First-principles data

Cd2SSe (001) surface (Pmmn), t_film = 7.8 Å; HISS; calculated smallest direct gap: 1.112 eV
Nb3TiC2N2 (100) surface (I4/mmm), t_film = 10.9 Å; DFT-r2SCAN; work function: 3.42 eV
strontium tin germanide (Sr2SnGe2) (P4/mbm), Sr_i^0 defect, periodic cell with 30 atoms; DFT-PBEsol (remark: doubtful: the cell's symmetry or starting geometry may have kept it from a lower structure); density of states within about 0.4 eV of the Fermi level: 0.387 states/eV per atom
intermetallic Sc3Au2Ga4 (C2/m), Ge_Ga defect (next to 1 Au and 2 Ga), site fraction 1/16; r²SCAN+rVV10; density of states within about 0.4 eV of the Fermi level: 0.429 states/eV per atom
intermetallic FeCoNi6 (Cmcm); DFT-r2SCAN; volume: 10.7 Å³ per atom
Mg2In6Ga (Immm); MACE-MPA-0 (machine-learned potential); shear modulus (Hill average): 7.58 GPa; Young's modulus (Hill average): 21.39 GPa; highest zone-centre vibration of the computed cell: 159.6 cm⁻¹; Poisson's ratio (Hill average): 0.410; longitudinal speed of sound in a polycrystal: 2.875 km/s; transverse speed of sound in a polycrystal: 1.121 km/s
intermetallic Mg2AuAg (110) surface (Fm-3m), t_film = 9.2 Å; r²SCAN+D3(BJ)-ATM+SOC; density of states within about 0.2 eV of the Fermi level: 0.333 states/eV per atom
NiSi2 (Fm-3m), (311) surface, 9.8 Å film; optPBE-vdW (remark: doubtful: it includes the strain energy of another functional's geometry); surface energy: 1.23 J/m²
Hf3N4 (R-3m), (10-11) surface, 14.6 Å film; DFT-PBEsol; ionization energy: 5.47 eV
Ti6Al2O, (0001) film, about 9 Å thick (on the ordered crystal's own axes), with Zr for the outermost Ti; DFT-r2SCAN; magnetic moment: 0.27 μB per atom
strontium rhodium fluoride (SrRhF6) (R-3m), (11-20) face, t_film = 3.6 Å; DFT-r2SCAN; electron affinity: 6.84 eV
zirconium titanium tin selenide (ZrTi2SnSe8) (C2/m), Va_Se^0 defect (next to 1 Sn, 1 Ti and 1 Zr), 36-atom supercell, elemental reference states; HSE06+D3(BJ) (remark: doubtful: it includes the strain energy of another functional's geometry); formation energy: 1.53 eV
YHfCu4 (P4/mmm), (101) surface, 9.3 Å film; HSE12s; density of states within about 0.2 eV of the Fermi level: 0.584 states/eV per atom
Ba2SO (P-4m2); DFT-PBEsol; shear modulus (Hill average): 3.72 GPa; Young's modulus (Hill average): 10.81 GPa; energy of mixing from BaO and BaS in the F-43m structure: 44.87 meV/atom; Poisson's ratio (Hill average): 0.452; elastic Debye temperature: 101.0 K
intermetallic MoWNi8 (P2/m); DFT-PBEsol; energy of mixing from MoNi4 and WNi4 in the R-3m structure: 0.018 meV/atom; Poisson's ratio (Hill average): 0.378; longitudinal speed of sound in a polycrystal: 5.381 km/s; transverse speed of sound in a polycrystal: 2.385 km/s; elastic Debye temperature: 353.5 K
intermetallic MgGa (P-1), Sn_Ga defect, site fraction 1/16; DFT-r2SCAN; lattice constant a: 5.479 Å; lattice constant b: 8.004 Å; lattice constant c: 7.996 Å; mean distance from the doped site to its 10 nearest neighbours: 2.977 Å; change in volume per atom: 1.924 %